| formula | method | energy from the start [eV] |
|---|---|---|
| Si: silicon with 3 Si removed, in charge state −1, structure de127c | PBEsol | -0.99 |